r2SCAN+rVV10 predicts that the reaction Al-O + H2O → Al-OH + H-O of one molecule with one Al-O bond in amorphous Al3O3N (at one 1.84 Å bond picked as typical, with the attacked Al bonded to 3 O and 1 N, and the leaving O to 3 Al at angles of 112° and 141° to the bond, in the product) (remark: a learned potential made the glass; other bonds change too; the molecule falls apart with no barrier) has a Bader effective charge of the Al being attacked of 2.47 e, a q_Bader(leaving O) of -1.56 e, a QTAIM charge of the molecule's O atom of -1.53 e and a transferred-H Bader charge of 0.67 e.